Computed values

An O atom (bonded to 3 Ga and 1 Zn; 2.61 Å from the defect) at an O vacancy (charge 0; the missing O was bonded to 2 Ga and 1 Zn; nearest metals Ga at 1.6 Å, Zn at 1.7 Å, Ga at 2.2 Å, Ga at 2.6 Å and In at 3.3 Å) in amorphous In-Ga-Zn oxide (In:Ga:Zn = 1:4:1) was studied in r2SCAN (remark: not checked against measurements; a learned potential made the glass; with the core hole its sign may differ), where its O 1s binding energy shift without final-state effects, relative to the O average in the defect-free film equals 0.08 eV and its initial-state O 1s core-level binding energy shift relative to the same atom in the defect-free structure equals 0.19 eV.